Calculated properties

[PBEsol] Y6In5Ga intermetallic (C2/m), neutral Vac(Y) defect (next to 1 Ga, 7 In and 6 Y), 36-atom supercell: electronic density of states near the Fermi level (within about 0.4 eV) = 0.601 states/eV per atom
[HSE06] Ta7NbC8 (R-3m): electronic density of states near the Fermi level (within about 0.4 eV) = 0.270 states/eV per atom
[optPBE-vdW] 6R-TaSe2 (R3m), Sr substituting for Ta (site 1 of 2), 1 in 8: electronic density of states near the Fermi level (within about 0.4 eV) = 0.495 states/eV per atom
[PBEsol] FePdNi2N (P4/mmm), P substituting for N, 1 in 6: electronic density of states near the Fermi level (within about 0.4 eV) = 0.947 states/eV per atom, spin polarization P close to the Fermi level = -42.78 %, net magnetic moment of the simulation cell (spin only) = 20.71 μB, largest local magnetic moment (spin contribution) = 2.616 μB
[PBEsol] TaW6 intermetallic (I4/mmm), vanadium at the W position (site 3 of 3), 1 of 30 replaced: electronic density of states near the Fermi level (within about 0.4 eV) = 0.395 states/eV per atom
[MS-PBEl] lanthanum bismuth iron oxide (LaBiFe2O6) (R32): electronic density of states near the Fermi level (within about 0.4 eV) = 0.258 states/eV per atom, spin polarization P close to the Fermi level = -38.69 %, largest local magnetic moment (spin contribution) = 4.086 μB
[TASK] AlB3P2As2 (P3m1): electronic density of states near the Fermi level (within about 0.4 eV) = 0.084 states/eV per atom
[r2SCAN] Pd2AgSn intermetallic (C2/m) (remark: doubtful: the average over energy may be far from the value at the Fermi level itself, and can even change the other way): electronic density of states near the Fermi level (within about 0.4 eV) = 0.434 states/eV per atom
[rMS-RPBEl] Zr2Pd9Cu intermetallic (P4/mmm): electronic density of states near the Fermi level (within about 0.4 eV) = 0.656 states/eV per atom
[PBEsol] Sc4IrAu2In intermetallic (C2/m): electronic density of states near the Fermi level (within about 0.4 eV) = 0.652 states/eV per atom
[r2SCAN] V4Mo3Co intermetallic (P4/mmm), Mn(Mo) defect (8-fold site), 1 of 12 replaced: electronic density of states near the Fermi level (within about 0.4 eV) = 0.770 states/eV per atom, spin polarization P close to the Fermi level = 20.58 %, net magnetic moment of the simulation cell (spin only) = 6.59 μB, largest local magnetic moment (spin contribution) = 2.067 μB
[HSE06+D3(BJ)] vanadium molybdenum tantalum sulfide (VMo2TaS8) (P-6m2), neutral Va(S) defect (site 4 of 4), 36-atom supercell: electronic density of states near the Fermi level (within about 0.4 eV) = 0.173 states/eV per atom, spin polarization P close to the Fermi level = -13.07 %, net magnetic moment of the simulation cell (spin only) = 1.048 μB, largest local magnetic moment (spin contribution) = 0.323 μB
[r2SCAN] FePd2Ni7 (P2/m), Cu substituting for Pd, 1 in 6: electronic density of states near the Fermi level (within about 0.4 eV) = 0.980 states/eV per atom, spin polarization P close to the Fermi level = -70.05 %, net magnetic moment of the simulation cell (spin only) = 26.07 μB, largest local magnetic moment (spin contribution) = 3.142 μB
[PBEsol] HfZr intermetallic (P-6m2), neutral Vac(Zr) defect, +3% biaxial strain in the (0001) plane, 36-atom supercell: electronic density of states near the Fermi level (within about 0.4 eV) = 1.005 states/eV per atom
[rVV10] TiSnSSe3 (P3m1), neutral Vac(Sn) defect (next to 6 Se), 36-atom supercell: electronic density of states near the Fermi level (within about 0.4 eV) = 0.472 states/eV per atom
[HISS] HfTaPd6 intermetallic (P63/mmc), neutral Pd(Hf) defect, 32-atom supercell: electronic density of states near the Fermi level (within about 0.4 eV) = 0.237 states/eV per atom
[HSE12s] TaCoCuAl intermetallic (P4mm), Au(Co) defect, 1 of 8 replaced: electronic density of states near the Fermi level (within about 0.4 eV) = 0.407 states/eV per atom
[optB88-vdW] CaScIn6 intermetallic (P4/mmm), neutral Vac(Sc) defect, 32-atom supercell: electronic density of states near the Fermi level (within about 0.4 eV) = 0.515 states/eV per atom
[LDA] TaHf2S4Se2 (Cm): electronic density of states near the Fermi level (within about 0.4 eV) = 0.506 states/eV per atom
[r2SCAN] dicalcium cuprate (Ca2CuO3) (Immm): electronic density of states near the Fermi level (within about 0.4 eV) = 0.126 states/eV per atom
[r2SCAN+rVV10] TiCr2 (Fd-3m): electronic density of states near the Fermi level (within about 0.4 eV) = 0.575 states/eV per atom
[r2SCAN] cubic quadruple perovskite Mn7CdO12, neutral Vac(O) defect, 40-atom supercell: electronic density of states near the Fermi level (within about 0.4 eV) = 0.188 states/eV per atom, net magnetic moment of the simulation cell (spin only) = 54 μB, largest local magnetic moment (spin contribution) = 3.791 μB
[PBEsol] SrPtAu11 (P-1), neutral Au vacancy (site 7 of 7), 26-atom cell: electronic density of states near the Fermi level (within about 0.4 eV) = 0.294 states/eV per atom
[mBEEF] PdAu14In intermetallic (Amm2): electronic density of states near the Fermi level (within about 0.4 eV) = 0.284 states/eV per atom
[r2SCAN] tantalum niobium tungsten selenide (TaNbW2Se8) (P3m1), neutral Vac(Se) defect (site 2 of 8), 36-atom supercell: electronic density of states near the Fermi level (within about 0.4 eV) = 0.385 states/eV per atom
[PBEsol] alpha-NbPd3, Cr(Pd) defect (site 2 of 2), 1 of 27 replaced: electronic density of states near the Fermi level (within about 0.4 eV) = 0.555 states/eV per atom, spin polarization P close to the Fermi level = -7.31 %, net magnetic moment of the simulation cell (spin only) = 3.786 μB, largest local magnetic moment (spin contribution) = 3.002 μB
[SOGGA11] lanthanum copper oxide (LaCu7O12) (Im-3), neutral La(Cu) defect (6-fold site), 40-atom supercell: electronic density of states near the Fermi level (within about 0.4 eV) = 0.358 states/eV per atom
[r2SCAN+SOC] CaPd4Bi2 intermetallic (P42/mnm), Sr(Ca) defect, 1 of 4 replaced: electronic density of states near the Fermi level (within about 0.4 eV) = 0.501 states/eV per atom
[SCAN+rVV10] calcium iridium platinum silicide (Ca2Ir3PtSi4) (C222), Al(Si) defect (site 2 of 3), 1 of 12 replaced: electronic density of states near the Fermi level (within about 0.4 eV) = 0.424 states/eV per atom
[r2SCAN-L] Cu2GeSe3 (P31m), neutral Se vacancy (next to 2 Cu and 2 Ge), 36-atom cell: electronic density of states near the Fermi level (within about 0.4 eV) = 0.370 states/eV per atom
[r2SCAN] strontium tin antimonide (Sr3Sn4Sb) (I4/mcm), neutral Vac(Sr) defect (11-fold site), 32-atom supercell: electronic density of states near the Fermi level (within about 0.4 eV) = 0.377 states/eV per atom
[optB88-vdW] Ti2Mo intermetallic (I4/mmm): electronic density of states near the Fermi level (within about 0.4 eV) = 1.528 states/eV per atom